Computed values

transition-state theory on r2SCAN+rVV10 predicts that the reaction [C6H6N]* + HfCp(OMe)3 → OMe* + [C6H6N]Hf(C5H5)(OMe)2 (HfCp(OMe)3 = (cyclopentadienyl)trimethoxohafnium) at a full inhibitor layer of aniline (bound by aniline + OH* → C6H6N* + H2O; 4.2 per nm²) on amorphous HfO2 with 6.7 OH per 100 Å² of surface (10 Pa gas pressure, 1.19 nm² cell) (remark: not checked against measurements; one patch of a glass that a learned potential made; with estimated vibrations) has a kB T² d ln k/dT for the reaction from the adsorbed state at 250 °C of 1.62 eV, a log10 of the forward prefactor in s⁻¹ at 250 °C, with the adsorbed state as the initial state of 7.5, a log k (base 10, k in s⁻¹) for the surface reaction from the adsorbed state at 250 °C of -8.1, a log10 of the reverse rate constant in s⁻¹ at 250 °C of -3.5 and a log10 of the reaction probability at 250 °C of -20.5.